First-principles data

At the BEEF-vdW level, a (100)-oriented surface of Mg5Sb (Cmmm) (8.9-Å-thick slab) shows a calculated band gap of 0.00 eV.
At the DFT-HSE06 level, Pd6Cu5Ge (Cmmm) shows a calculated band gap of 0.00 eV.